## TiCuAl in Imma, orthorhombic
EAM (force field) results
bulk modulus: 91 GPa

## MgLaPtIn3 in Pmma, orthorhombic
MACE-MPA-0 (machine-learned potential) results
bulk modulus: 67 GPa

## V2Mn3Al in P4/mmm, tetragonal
PET-OMat-S (machine-learned potential) results
bulk modulus: 145 GPa

## Ti4Ni3 in P6/mmm, hexagonal
DFT (PBEsol) results
bulk modulus: 169 GPa

## LuGeTeO6 in P312, trigonal
MACE-MPA-0 (machine-learned potential) results
bulk modulus: 138 GPa

## In5AlP5Bi in P3m1
PET-OMAD-S (machine-learned potential) results
bulk modulus: 59 GPa

## WAlGe in I4mm
PET-OMat-S (machine-learned potential) results
bulk modulus: 158 GPa

## MgMnIrPt in F-43m, cubic
HSEsol results
remark: not the ground state
bulk modulus: 176 GPa

## Cu2Ge in Fm-3m
DFT (r2SCAN) results
bulk modulus: 113 GPa

## HfBi in P2_13, cubic
DFT (PBEsol) results
bulk modulus: 105 GPa

## Ru9Ir in P-6m2, hexagonal
PET-OMat-S (machine-learned potential) results
bulk modulus: 301 GPa

## TlIn4I5 in R-3m, rhombohedral
hybrid DFT (HSE06) results
bulk modulus: 14 GPa